Calculated properties

Compound	Symmetry	Case	Theory	Result
GaAlO3	R-3	(0001) surface, 13.3 Å film	GGA-PBEsol	average distance from each atom to its closest neighbor 1.863 angstrom; film thickness t from the outermost nuclear positions 11.31 angstrom; smallest interatomic separation 1.775 angstrom
K₄HgP₂	No. 166	(112̄0) face, slab thickness = 14.0 Å	GGA-PBEsol	average distance from each atom to its closest neighbor 2.843 angstrom; film thickness t from the outermost nuclear positions 11.23 angstrom; smallest interatomic separation 2.386 angstrom
SnSSe	No. 12	sheet, 2-layer stack	PBE+D3(BJ)	average distance from each atom to its closest neighbor 2.631 angstrom; z_max − z_min of the atomic positions 9.231 angstrom; average layer-to-layer distance 5.966 angstrom
NiGe	-	(100) film, about 8 Å thick, with Si for the outermost Ge	GGA-PBEsol	average distance from each atom to its closest neighbor 2.308 angstrom; z_max − z_min of the atomic positions 6.842 angstrom; d_NN between a substituted site and the rest of the film 2.283 angstrom
monoclinic zirconium(IV) oxide	No. 14	(010) face, slab thickness = 7.8 Å	r²SCAN	average distance from each atom to its closest neighbor 2.023 angstrom; film thickness t from the outermost nuclear positions 6.834 angstrom; smallest interatomic separation 1.928 angstrom
TiPtSeS₂Te	-	sheet	GGA-PBEsol	average distance from each atom to its closest neighbor 2.417 angstrom; z_max − z_min of the atomic positions 3.161 angstrom; lattice constant a 3.531 angstrom; cell parameter along the b axis 5.972 angstrom; average distance d_avg from Se to the 3 nearest atoms 2.543 angstrom; average distance d_avg from S to the 3 nearest atoms 2.387 angstrom
Sb₄SSeTe₄	No. 6	sheet, 1-layer-thick film	PBE+D3(BJ)	average distance from each atom to its closest neighbor 2.894 angstrom; z_max − z_min of the atomic positions 7.319 angstrom; lattice constant a 4.137 angstrom; cell parameter along the b axis 7.169 angstrom
monoclinic aluminum orthoniobate	-	(100) face, slab thickness = 17.5 Å	GGA-PBE	average distance from each atom to its closest neighbor 1.871 angstrom; film thickness t from the outermost nuclear positions 16.10 angstrom; smallest interatomic separation 1.785 angstrom